- clean Mo(110) vs. SiOCH modelled as methylated a-SiO2 with 2.8 Si-CH3/nm² and 1.4 OH/nm², initial uptake of MoCl5 after the inhibitor acetylacetone (enol) (100 Pa; a layer with a one-molecule gap in each cell wherever it stays), precursor partial pressure 10 Pa: transition-state theory on r2SCAN+rVV10 (no better than guessing on published processes) (remark: this method missed its lab check on sticking probabilities; first steps on ideal surfaces, not a film's selectivity; one patch of a glass that a learned potential made; the slab may have a lower form; this approach missed its lab check on selectivity; uptake on Mo(110) may be too high) log10(R_Mo(110)/R_SiOCH) for uptake at 250 °C 3.3, log10(R_Mo(110)/R_SiOCH) for uptake at 400 °C 3.7, log10(R_Mo(110)/R_SiOCH) for uptake at 550 °C 3.9